Simulation summary

[r2SCAN+rVV10] BaSrZn2Si2 [P4mm, no. 99]: reflectivity at 589 nm = 51.66 %, n(589 nm) = 4.931, extinction coefficient k at 589 nm = 2.371, n(193 nm) = 0.839, extinction coefficient k at 193 nm = 1.851
[r2SCAN meta-GGA] Pd4Si [Cmmm, no. 65]: reflectivity at 589 nm = 52.59 %, n(589 nm) = 2.699, extinction coefficient k at 589 nm = 3.015, extinction coefficient k at 193 nm = 1.587